Within r2SCAN+rVV10, TlLaSnBr6 [P-31c] (remark: has imaginary modes; without LO-TO splitting) is found to have an ω_max(Γ) of 187 cm^-1.
Within HSE06 with spin–orbit coupling, free carriers (electrons) in monoclinic NaCaSiO3(OH) [No. 4] is found to have a thermopower S with 1e+18 carriers/cm³ at 900 K of -539 μV/K, a thermopower S with 1e+19 carriers/cm³ at 900 K of -342 μV/K and a thermopower S with 1e+20 carriers/cm³ at 900 K of -160 μV/K.
Within DFT-r2SCAN, MAX-phase Ti2GaC (temperature: 600 K) (remark: metallic, and in good metals electrons carry most of the heat; by r2SCAN, their part is 50 W/(m K) at 300 K; the lattice part leaves out scattering by electrons, so may be too high) is found to have a κ_L of 7.5 W m⁻¹ K⁻¹, an isotope-pure lattice thermal conductivity (LTC) of 7.6 W m⁻¹ K⁻¹, a κ_lat (grain size 100 nm) of 4.8 W m⁻¹ K⁻¹, a lattice thermal diffusivity α_L of 2.6 mm²/s, a C_V per unit volume of 2.85 MJ/(m³ K) and a heat-capacity-weighted mean anharmonic linewidth relative to frequency (%) of 2.6.
Within r2SCAN+U, Y2FeRuO7 [Imma] (at 300 K) is found to have a 50% quantile of the κ_L-weighted phonon frequency distribution of 56 cm^-1 and a 90% quantile of the κ_L-weighted phonon frequency distribution of 232 cm^-1.